r2SCAN+rVV10 gives MoCl5 adsorbed on a full inhibitor layer of methanethiol (bound by MeSH → CH3S* + ½ H2; 7.8 per nm²), less one molecule per cell, on bare Mo(110) (1.54 nm² cell) (remark: the adsorbed precursor is ionized, so this holds only at about one per cell) a nearest-neighbor distance from the molecule's Cl to surface Mo of 3.43 angstrom, a precursor Mo height above the top non-hydrogen atom of the undisturbed layer of 2.0 angstrom and a net Bader charge of the adsorbed molecule of -1.33 e.